Calculated properties

At the rev-vdW-DF2 level, the reaction HI* → H* + I* on Ru(0001) precovered with 6.9 Cl per nm² (1.02 nm² cell) shows an iodine-hydrogen distance in the activated complex (bond being broken) of 1.72 angstrom, a modulus of the imaginary harmonic frequency of the transition structure on a rigid slab of 538 cm⁻¹, a net Bader charge of the adsorbate at the transition state of 0.14 e and a change in forward activation energy on including zero-point energy of -0.07 eV.